With GGA-PBEsol, we obtain for Gd2Ni8AlGe (No. 71) a V/N of 13.7 Å^3/atom.
Calculations on Zn2MoO4 (No. 15) with GGA-PBEsol yield a V/N of 13.1 Å^3/atom.
With r²SCAN, we obtain for Sc6SnGeS4 (No. 12) (-2% axial strain in the [010] direction) a V/N of 19.3 Å^3/atom.
Calculations on Ti4GaC2O (No. 187) with SG4 yield a V/N of 11.5 Å^3/atom.